DFT-r2SCAN run on Be2Si2AsP3 (C2) finished: P–neighbour distance averaged over the 4 closest atoms = 2.220 Å, As–neighbour distance averaged over the 4 closest atoms = 2.292 Å
DFT-r2SCAN run on Ba₂Zn₄BiP₃ (C222) finished: P–neighbour distance averaged over the 4 closest atoms = 2.617 Å